Simulation summary

Formula & Case & Functional & Remark & Result \\
\hline
AlN(10-10), with one NH2 on each top Al and one H on each top N & band of the rock of NH2 bonded to Al (6 modes per cell) at the reacting site before the step N-H* + MoO2Cl2 → N-MoO2Cl* + HCl, 0.9 nm² cell & r²SCAN+rVV10 & - & minimum harmonic wavenumber among the band's modes 730 1/cm; ν̃_harm of the band's highest-wavenumber component 756 1/cm \\
OH-terminated α-cristobalite SiO2(101) with 4.9 single Si-OH groups per nm² & band of the Hf-Cl stretch of Cl bonded to Hf (2 modes per cell) at the reacting site after the step O-HfCl3* + MeNH2 → O-HfCl2(NHMe)* + HCl (earlier: HfCl4 binds at O-H and loses Cl as HCl), in-plane cell area of 1.6 nm² & r²SCAN+rVV10 & such values missed their lab check in r2SCAN+rVV10; the product may have lower forms; less sure, as it couples to atoms that were held & minimum harmonic wavenumber among the band's modes 333 1/cm; ν̃_harm of the band's highest-wavenumber component 367 1/cm; harmonic vibrational frequency for an electric field normal to the surface 364 1/cm; harmonic wavenumber ν̃ probed by an in-plane electric field 358 1/cm \\
Ge(111) with a full monolayer of H in on-top sites & band of the Ge-H stretch of GeH bonded to three Ge (5 modes per cell) at the reacting site before the step Ge-H* + Hf(NMe2)4 → Ge-Hf(NMe2)3* + HNMe2, in-plane cell area of 1.2 nm² & r²SCAN+rVV10 & - & minimum harmonic wavenumber among the band's modes 2037 1/cm; ν̃_harm of the band's highest-wavenumber component 2046 1/cm \\
(0001)-oriented β-Si3N4 with 6.0 OH and 6.0 NH surface species per nm² & band of the bend of OH bonded to Si (4 modes per cell) at the reacting site before the step O-H* + Hf(NMe2)4 → O-Hf(NMe2)3* + HNMe2, in-plane cell area of 1.5 nm² & r²SCAN+rVV10 & such values missed their lab check in r2SCAN+rVV10 & minimum harmonic wavenumber among the band's modes 973 1/cm; ν̃_harm of the band's highest-wavenumber component 998 1/cm; harmonic vibrational frequency for an electric field normal to the surface 992 1/cm; harmonic wavenumber ν̃ probed by an in-plane electric field 977 1/cm \\